{"compound": "H2O6V2Zr", "system": "neutral H vacancy (Vac(H)) in a sheet, calculated in a cell of 33 atoms", "method": "DFT-HSE06", "calculated HOMO-LUMO gap [eV]": 3.438, "net μ_spin per cell [Bohr magnetons]": 1, "largest atomic spin magnetic moment [Bohr magnetons]": 0.931}
{"compound": "tetragonal AgAl5Ta2", "space_group": "P4/mmm", "system": "Ga-on-Al substitution (Ga(Al)) (next to 2 Ag, 6 Al and 4 Ta), 1 in every 20 substituted", "method": "DFT-PBEsol", "mean density of states in a window of roughly ±0.4 eV centred on E_F [states/eV per atom]": 0.516}